r2SCAN predicts that interstitial B in rutile GeO2 (P42/mnm) (charge +3) has a minimum principal value of the onsite force-constant tensor Φ<sub>ii</sub> of the boron atom of 24.4 eV/Å², an on-site force constant of B along the intermediate principal axis of 32.7 eV/Å² and a maximum principal value of the onsite force-constant tensor Φ<sub>ii</sub> of the boron atom of 32.7 eV/Å².

PBEsol predicts that B<sub>i</sub> in Si (in the q = -1 charge state) (remark: rough, as its electronic state depends on the k-points; sensitive to a small gap between the defect's levels) has a minimum principal value of the onsite force-constant tensor Φ<sub>ii</sub> of the boron atom of 7.0 eV/Å², an on-site force constant of B along the intermediate principal axis of 10.7 eV/Å² and a maximum principal value of the onsite force-constant tensor Φ<sub>ii</sub> of the boron atom of 21.9 eV/Å².